[r²SCAN+D3(BJ)] triclinic C7H5NO5 (P-1), +1.5% biaxial strain in the (001) plane (remark: doubtful): electron band mass = 3.61 m_0
[DFT (PBEsol)] tetragonal Sc3Cu4 (I4/mmm): lowest optical phonon frequency at Γ (imaginary shown as negative) = 92.38 cm-1
[DFT (PBEsol)] tetragonal double perovskite Cs2AgAuCl6, +1.6% uniaxial strain along [001]: lowest optical phonon frequency at Γ (imaginary shown as negative) = 34.90 cm-1
[r2SCAN meta-GGA] trigonal MgCd5S5Se (P3m1): electron band mass = 0.16 m_0
[DFT (PBEsol)] MnPt9Au2 (P4/mmm), +0.75% biaxial strain in the (100) plane: calculated E_gap = 0.00 eV
[r2SCAN meta-GGA] orthorhombic YLuO3 (Pnma), -1.5% biaxial strain in the (100) plane: m_h* (harmonic average over directions) = 1.024 m_0, strain energy = 5.938 meV atom⁻¹, ⟨σ_∥⟩ (tension positive) = -4.286 GPa
[PBEsol+U] orthorhombic MnBAsO (Pmc21), at 3 GPa: largest on-site spin moment = 4.127 μB
[PET-MAD-S 1.6+D3(BJ) (machine-learned potential)] tetragonal K2CaCl4 (I4/mmm): shear modulus (VRH average) = 10.63 GPa, VRH Young's modulus = 27.53 GPa, single-crystal elastic constant C11 = 53.69 GPa, single-crystal elastic constant C12 = 4.58 GPa, single-crystal elastic constant C13 = 10.27 GPa, single-crystal elastic constant C33 = 44.23 GPa